Computed values

According to r2SCAN molecular dynamics, the recoil ejection of Si from the surface of OH-saturated Si(111), one OH per top Si (surface-normal outward recoil, Er = 13.62 eV, Si with 4 Si-Si bonds to the surface, 2.92 Å below the topmost atom, lateral cell 1.15 nm², 0 K, one trajectory) has a rise of the Si (at 5.67 fs) of 0.54 Å, a rise of the Si (at 11.76 fs) of 1.07 Å, a rise of the Si (at 17.34 fs) of 1.52 Å, a rise of the Si (at 25 fs) of 2.05 Å, a rise of the Si (at 33.74 fs) of 2.58 Å and a rise of the Si (at 42.36 fs) of 3.06 Å.